DFT results

[La(C2HO4)(H2O)7]²⁺ in aqueous solution (capped square antiprismatic, singlet, ligand bound by 2 carboxyl O, protonated at carboxyl O; ligand, in any protonation state: oxalate) was studied in B3LYP-D4/C-PCM with no outer waters, where its length of the shortest bond between La and a carboxyl O of the ligand equals 2.571 Å, its max r(La–O) for bound carboxyl O equals 2.729 Å, its shortest La–O(aqua) bond length equals 2.644 Å and its longest La–O(H2O) bond equals 2.665 Å.